ZnLuGaSe₂STe (space group P1) by hybrid DFT (HSE06) => bulk modulus 26 GPa
CsKCd₂As₂ (space group P3̄m1) by PET-OMat-S+D3(BJ) (machine-learned potential) => bulk modulus 27 GPa
Rb₂AuI (space group R3̄m) by DFT (PBEsol) => bulk modulus 11 GPa
ScFClI (space group R3m) by SevenNet-l3i5+D3(BJ) (machine-learned potential) => bulk modulus 24 GPa
Li₄Ta₃NbO₁₂ (space group Im3̄m) by DFT (PBEsol) => bulk modulus 205 GPa
LaLuH₄ (space group P4/mmm), SL with (m, n) = (1, 1) by PET-OMat-S (machine-learned potential) => bulk modulus 76 GPa
NiZn₂Al₆ (space group P6̄2m) by HISS => bulk modulus 91 GPa
Ba₄PC (space group P2/m) by DFT (PBEsol) => bulk modulus 11 GPa